[r2SCAN with HSE06's shift] amorphous aluminum barium oxide (Al0.69Ba0.31O1.345) (remark: a learned potential made the glass): calculated optical band gap E_g from the Tauc plot = 5.533 eV, refractive index n at λ = 633 nm = 1.697
[r2SCAN with HSE06's shift] amorphous silicon aluminum sodium oxide (Si0.35Al0.34Na0.31O1.365) (remark: a learned potential made the glass): calculated optical band gap E_g from the Tauc plot = 5.755 eV, refractive index n at λ = 633 nm = 1.525
[r2SCAN with HSE06's shift] amorphous silicon calcium phosphorus oxide (Si0.68Ca0.16P0.16O1.92) (remark: a learned potential made the glass): calculated optical band gap E_g from the Tauc plot = 7.141 eV, refractive index n at λ = 633 nm = 1.490
[r2SCAN with HSE06's shift] amorphous Ge-Te-As (35 at.% Te and 26 at.% As, balance Ge) (remark: a learned potential made the glass; this method failed a lab check: Tauc gap, between like materials): calculated optical band gap E_g from the Tauc plot = 0.459 eV
[r2SCAN with HSE06's shift] amorphous Ti82La18 oxide (remark: a learned potential made the glass): calculated optical band gap E_g from the Tauc plot = 4.150 eV, refractive index n at λ = 633 nm = 2.332
[r2SCAN with HSE06's shift] amorphous Te-Ge-Se (15 at.% Ge and 15 at.% Se, balance Te) (remark: a learned potential made the glass; this method failed a lab check: Tauc gap, between like materials): calculated optical band gap E_g from the Tauc plot = 0.712 eV
[r2SCAN with HSE06's shift] amorphous Hf37Ti29Si17Y17 oxide (remark: a learned potential made the glass): calculated optical band gap E_g from the Tauc plot = 4.404 eV, refractive index n at λ = 633 nm = 2.054
[r2SCAN with HSE06's shift] amorphous silicon magnesium aluminum oxide (Si0.69Mg0.21Al0.1O1.74) (remark: a learned potential made the glass): calculated optical band gap E_g from the Tauc plot = 6.483 eV, refractive index n at λ = 633 nm = 1.533
[r2SCAN with HSE06's shift] amorphous Ge-Se-Te (40 at.% Se and 13 at.% Te, balance Ge) (remark: a learned potential made the glass; this method failed a lab check: Tauc gap, between like materials): calculated optical band gap E_g from the Tauc plot = 0.788 eV
[r2SCAN with HSE06's shift] amorphous S-Te-Ge (8 at.% Te and 7 at.% Ge, balance S) (remark: a learned potential made the glass; this method failed a lab check: Tauc gap, between like materials): calculated optical band gap E_g from the Tauc plot = 1.981 eV
[r2SCAN with HSE06's shift] amorphous Sb-Se-In (32 at.% Se and 13 at.% In, balance Sb) (remark: a learned potential made the glass; this method failed a lab check: Tauc gap, between like materials): calculated optical band gap E_g from the Tauc plot = 0.242 eV
[r2SCAN with HSE06's shift] amorphous B20Al12.2Si11.3O28.3N28.3 (remark: a learned potential made the glass): calculated optical band gap E_g from the Tauc plot = 5.040 eV, refractive index n at λ = 633 nm = 1.760
[r2SCAN with HSE06's shift] amorphous tantalum zinc oxide (Ta0.67Zn0.33O2.005) (remark: a learned potential made the glass): calculated optical band gap E_g from the Tauc plot = 4.708 eV, refractive index n at λ = 633 nm = 2.077
[r2SCAN with HSE06's shift] amorphous Al27.3Si13.4Ca2.6O28.9N27.7 (remark: a learned potential made the glass): calculated optical band gap E_g from the Tauc plot = 4.733 eV, refractive index n at λ = 633 nm = 1.843
[r2SCAN with HSE06's shift] amorphous Te-Ge-As (24 at.% Ge and 20 at.% As, balance Te) (remark: a learned potential made the glass; this method failed a lab check: Tauc gap, between like materials): calculated optical band gap E_g from the Tauc plot = 0.657 eV
[r2SCAN with HSE06's shift] amorphous tantalum hafnium zirconium oxide (Ta0.71Hf0.22Zr0.07O2.355) (remark: a learned potential made the glass): calculated optical band gap E_g from the Tauc plot = 4.765 eV, refractive index n at λ = 633 nm = 2.109
[r2SCAN with HSE06's shift] amorphous (Al0.63Y0.37)2O3 (remark: a learned potential made the glass): calculated optical band gap E_g from the Tauc plot = 5.697 eV, refractive index n at λ = 633 nm = 1.799
[r2SCAN with HSE06's shift] amorphous IWO (In:W = 92:8) (remark: a learned potential made the glass): calculated optical band gap E_g from the Tauc plot = 2.599 eV, refractive index n at λ = 633 nm = 2.150
[r2SCAN with HSE06's shift] amorphous Ge-Te-Se-As (30 at.% Te, 24 at.% Se and 7 at.% As, balance Ge) (remark: a learned potential made the glass; this method failed a lab check: Tauc gap, between like materials): calculated optical band gap E_g from the Tauc plot = 0.845 eV
[r2SCAN with HSE06's shift] amorphous Ta64Zr26Al10 oxide (remark: a learned potential made the glass): calculated optical band gap E_g from the Tauc plot = 4.749 eV, refractive index n at λ = 633 nm = 2.099
[r2SCAN with HSE06's shift] amorphous Nb69Al31 oxide (remark: a learned potential made the glass): calculated optical band gap E_g from the Tauc plot = 4.292 eV, refractive index n at λ = 633 nm = 1.992
[r2SCAN with HSE06's shift] amorphous hafnium aluminum titanium oxide (Hf0.43Al0.32Ti0.25O1.84) (remark: a learned potential made the glass): calculated optical band gap E_g from the Tauc plot = 4.323 eV, refractive index n at λ = 633 nm = 2.080
[r2SCAN with HSE06's shift] amorphous Sb-S-Te (27 at.% S and 23 at.% Te, balance Sb) (remark: a learned potential made the glass; this method failed a lab check: Tauc gap, between like materials): calculated optical band gap E_g from the Tauc plot = 0.627 eV
[r2SCAN with HSE06's shift] amorphous niobium lanthanum bismuth silicon oxide (Nb0.65La0.18Bi0.12Si0.05O2.175) (remark: a learned potential made the glass): calculated optical band gap E_g from the Tauc plot = 4.143 eV, refractive index n at λ = 633 nm = 2.143
[r2SCAN with HSE06's shift] amorphous Te-Se-Ge-Sn (31 at.% Se, 23 at.% Ge and 14 at.% Sn, balance Te) (remark: a learned potential made the glass; this method failed a lab check: Tauc gap, between like materials): calculated optical band gap E_g from the Tauc plot = 0.702 eV
[r2SCAN with HSE06's shift] amorphous HZO (Zr:Hf = 65:35) (remark: a learned potential made the glass): calculated optical band gap E_g from the Tauc plot = 5.103 eV, refractive index n at λ = 633 nm = 2.165
[r2SCAN with HSE06's shift] amorphous Sn77W14Ge9 oxide (remark: a learned potential made the glass): calculated optical band gap E_g from the Tauc plot = 3.000 eV, refractive index n at λ = 633 nm = 2.025
[r2SCAN with HSE06's shift] amorphous silicon magnesium titanium boron oxide (Si0.6Mg0.21Ti0.12B0.07O1.755) (remark: a learned potential made the glass): calculated optical band gap E_g from the Tauc plot = 4.700 eV, refractive index n at λ = 633 nm = 1.615
[r2SCAN with HSE06's shift] amorphous Sb24As18Se58 (remark: a learned potential made the glass; this method failed a lab check: Tauc gap, between like materials): calculated optical band gap E_g from the Tauc plot = 1.382 eV
[r2SCAN with HSE06's shift] amorphous Zr63La37 oxide (remark: a learned potential made the glass): calculated optical band gap E_g from the Tauc plot = 5.219 eV, refractive index n at λ = 633 nm = 2.101
[r2SCAN with HSE06's shift] amorphous Se-Te-P-As (16 at.% Te, 10 at.% P and 8 at.% As, balance Se) (remark: a learned potential made the glass; this method failed a lab check: Tauc gap, between like materials): calculated optical band gap E_g from the Tauc plot = 1.108 eV
[r2SCAN with HSE06's shift] amorphous hafnium titanium lanthanum niobium oxide (Hf0.62Ti0.2La0.1Nb0.08O1.99) (remark: a learned potential made the glass): calculated optical band gap E_g from the Tauc plot = 4.372 eV, refractive index n at λ = 633 nm = 2.138